Simulation summary

With r²SCAN+rVV10, we obtain for a free-standing (100) film of 8 cation layers cut from anatase (I41/amd) TiO2 (2×1 cell, with 2 H2O taken up on each face per 72 Å² cell) (remark: the same calculation in HSE06 missed its lab check; sensitive to the arrangement of H; the k-mesh can miss a band edge) an ionisation energy (from the bulk band edge, mean of both faces) of 7.05 eV.
Calculations on an unsupported 5-cation-layer (111) slab cleaved from ferroelectric o-Hf0.5Zr0.5O2 (Pca21) (c-axis polarization, Hf and Zr occupying alternate planes, 1×2 lateral cell, adsorbed OH⁻ on the positive face and H⁺ on the negative face, each at a coverage of 3 per 91 Å²) with r²SCAN+rVV10 (remark: the same calculation in HSE06 missed its lab check; sensitive to the arrangement of H; the k-mesh can miss a band edge) yield an ionisation energy (from the bulk band edge, polarization's positive face) of 6.60 eV and an ionisation energy (from the bulk band edge, polarization's negative face) of 5.81 eV.
Calculations on an unsupported (010) nanosheet comprising 5 cationic layers of orthorhombic Pbcn-ZrO2 (Miller indices referred to a 5.0 × 5.6 × 5.2 Å cell, clean surface) with one-shot HSE06 on r²SCAN+rVV10 orbitals and geometries (remark: not checked against measurements; the Pbcn crystal isn't quite a minimum; it may have no barrier to the lower form; only metastable; the k-mesh can miss a band edge) yield an ionisation energy (face with the higher vacuum level) of 5.35 eV, an ionisation energy (face with the lower vacuum level) of 5.32 eV, an electron affinity (face with the higher vacuum level) of 1.24 eV, an electron affinity (face with the lower vacuum level) of 1.21 eV and a calculated band gap (counting any surface states) of 4.11 eV.
With one-shot HSE06 on r²SCAN+rVV10 orbitals and geometries, we obtain for a free-standing (010) film of 6 cation layers cut from polar orthorhombic (Pca21) HfO2 (polar axis c, with 1 × (O replaced by 2 F) on each face per 26 Å² cell) (remark: not checked against measurements; the k-mesh can miss a band edge) an ionisation energy (mean of both faces) of 9.80 eV, an electron affinity (mean of both faces) of 3.62 eV and a calculated band gap (counting any surface states) of 6.18 eV.
With one-shot HSE06 on r²SCAN+rVV10 orbitals and geometries, we obtain for the 10-cation-layer free-standing (11-20) slab of hexagonal wurtzite GaN (P63mc) (H2O adsorbed on both faces, 4 per 29 Å² on each) (remark: this method missed its lab check; some molecules are loosely bound and turn easily; sensitive to the arrangement of H; the k-mesh can miss a band edge) an ionisation energy (from the bulk band edge, mean of both faces) of 6.00 eV.
Calculations on a free-standing rock-salt (Fm-3m) ZnO(100) slab with 5 cation layers (zero adsorbate coverage) with r²SCAN+rVV10 (remark: not checked against measurements; the k-mesh can miss a band edge) yield an ionisation energy (mean of both faces) of 5.25 eV, an electron affinity (mean of both faces) of 3.89 eV and a calculated band gap (counting any surface states) of 1.36 eV.
With one-shot HSE06 on r²SCAN+rVV10 orbitals and geometries, we obtain for a free-standing (101) slab of tetragonal (P42/nmc) ZrO2 with 6 cation layers (indexed to lattice parameters 3.6, 3.6 and 5.2 Å, clean slab, each 45 Å² surface cell containing 1 O vacancy and 1 Sr on outermost-layer Zr sites) (remark: not checked against measurements; the k-mesh can miss a band edge) an ionisation energy (face near the dopants) of 7.00 eV, an ionisation energy (far face) of 7.79 eV, an electron affinity (face near the dopants) of 1.62 eV, an electron affinity (far face) of 2.40 eV and a calculated band gap (counting any surface states) of 5.39 eV.
With HSE06 on r²SCAN+rVV10 geometries, we obtain for a free-standing (110) film of 10 cation layers cut from rock salt (Fm-3m) MgO (at -2% biaxial strain, bare) (remark: this method missed its lab check; the k-mesh can miss a band edge) an ionisation energy (from the bulk band edge, mean of both faces) of 6.22 eV.
Calculations on a free-standing (10-11) film of 2 cation layers cut from hexagonal (P-3m1) La2O3 (Miller indices referred to a 3.9 × 3.9 × 6.1 Å cell, clean surface) with r²SCAN+rVV10 (remark: not checked against measurements; the film left that phase as it relaxed, and what it became depends on the search; the k-mesh can miss a band edge) yield an ionisation energy (mean of both faces) of 4.99 eV, an electron affinity (mean of both faces) of 1.35 eV and a calculated band gap (counting any surface states) of 3.64 eV.
Calculations on a (001) slab in vacuum with 5 cation layers cleaved from bulk θ-Al2O3 (space group C2/m) (Miller indices referred to a 11.8 × 2.9 × 5.6 Å cell, clean surface) with one-shot HSE06 on r²SCAN+rVV10 orbitals and geometries (remark: this method missed its lab check; the k-mesh can miss a band edge) yield an ionisation energy (from the bulk band edge, face with the higher vacuum level) of 9.40 eV and an ionisation energy (from the bulk band edge, face with the lower vacuum level) of 9.06 eV.
Calculations on a free-standing (100) film of 3 cation layers cut from β (C2/m) Ga2O3 (indexed on a 12.2 × 3.0 × 5.8 Å cell, bare) with r²SCAN+rVV10 (remark: the same calculation in HSE06 missed its lab check; the k-mesh can miss a band edge) yield an ionisation energy (from the bulk band edge, face with the higher vacuum level) of 9.37 eV and an ionisation energy (from the bulk band edge, face with the lower vacuum level) of 7.32 eV.